Calculated properties

| formula | symmetry | functional | G_Hill [GPa] | modulus of elasticity (Hill average) [GPa] | elastic stiffness constant C11 [GPa] | elastic stiffness constant C12 [GPa] | elastic stiffness constant C13 [GPa] | elastic stiffness constant C33 [GPa] |
|---|---|---|---|---|---|---|---|---|
| CsRbLi2Te2 | P4mm | PET-OMat-S (machine-learned potential) | 9.32 | 23.41 | 32.19 | 8.98 | 10.23 | 22.27 |
| LiGeP | P3m1 | PET-MAD-S 1.6+D3(BJ) (machine-learned potential) | 26.00 | 65.81 | 124.4 | 33.04 | 20.02 | 58.58 |